Compound, Space group, Theory, Remark, Result
lithium hexafluoromanganate(IV), P-421m, PBE+U, doubtful: it includes the strain energy of another functional's geometry, energy per atom referenced to the P42/mnm atomic arrangement 226.0 meV atom⁻¹
body-centered cubic gold, -, revPBE, -, density of states within about 0.2 eV of the Fermi energy 0.298 states/eV per atom; mean magnitude of the group velocity on the Fermi surface 13.58 10⁵ m/s